Computed values

According to HSE06-D3(BJ)//r2SCAN+rVV10, the etch step (*O)2(*SiCl)SiCl + HCl(g) → (*O)(*SiCl)SiCl2 + *OH (HCl breaking the Si-O back bond; O inserted in two of its back bonds) on Cl-terminated Si(100)-(2×1) (one Cl per dimer atom) (1.18 nm² cell) (remark: not checked against measurements) has a binding energy of the reactant to the surface (negative if bound) of -0.17 eV and a relative energy of the product (separated reactants = 0) of 0.31 eV.
According to HSE06-D3(BJ)//r2SCAN+rVV10, the reaction SiH3(g) + H* → SiH4(g) (abstraction by a radical) at a surface Ge atom next to Ge on H-covered Si(001)-2×1 (2.36 nm² cell) (remark: not checked against measurements) has a binding energy before reaction (negative if bound) of -0.34 eV, a net reaction energy including product desorption, from separated reactants to separated products of -0.81 eV, an energy of the adsorbed products relative to the separated reactants, before desorption of -1.14 eV and a desorption energy of the gas-phase product of 0.33 eV.
According to ωB97M-V//r2SCAN+rVV10, the reaction O-Hf(NEtMe)3* + NH3 → O-Hf(NH2)(NEtMe)2* + HNEtMe (co-reactant's ligand exchange; following O-H* + Hf(NEtMe)4 → O-Hf(NEtMe)3* + HNEtMe; the grafted Hf is bonded to one O and one OH of the surface) on hydroxylated α-cristobalite SiO<sub>2</sub>(101) with 4.9 single silanols per nm² (1.63 nm² cell) (remark: not checked against measurements) has a binding energy before reaction (negative if bound) of -0.72 eV and a reaction energy at the most stable site found, from separated reactants to separated products of -0.03 eV.
According to r2SCAN+rVV10, the reaction SiHCl(g) + H* → SiH2Cl* (insertion in a surface bond) at a surface Si atom on H-terminated 4H-SiC(11-20) (1.07 nm² cell) (remark: not checked against measurements) has a binding energy before reaction (negative if bound) of -0.82 eV and a product energy referenced to the separated reactants of -2.17 eV.